B6P5N in Cm, +1.5% shear strain between [100] and [010] by r²SCAN+rVV10 -> hole conductivity effective mass (directional harmonic mean) 0.300 mₑ
Zn4SnSiO8 in I-4, -1.5% biaxial strain in the (110) plane, other dimensions held by rigid-ion Morse (force field) (remark: without LO-TO splitting) -> highest-frequency Γ mode without LO–TO splitting 872 1/cm
PbBe3O4 in P-62c by PBE (remark: without LO-TO splitting) -> highest-frequency Γ mode without LO–TO splitting 956 1/cm
LaH2F in P4/mmm by PET-MAD-S 1.6 (machine-learned potential) -> stiffness matrix element C44 2.97 GPa